DFT results

Al₂O₃ (amorphous) contacted on both sides by TaN(001), Al atom (bonded to 6 O at 1.83 to 2.06 Å; 5.4 Å into the amorphous Al2O3 from the electrode's outer plane) in a stack | PBEsol ΔSCF on r2SCAN geometries (remark: atoms' shifts narrowly missed their lab check; one small model of the interface; the stack has a lower, rebuilt form; the oxide's binding energies are probably too high) | core-level Al 2p binding energy (from the Fermi level, calibrated to one measured line) 76.41 eV